Simulation summary

H$_2$Mg$_2$SiO$_5$ (Imm2, #44), (001)-plane biaxial strain: +2%, cell clamped out of plane by HSE06@PBE -> computed smallest direct gap 6.333 eV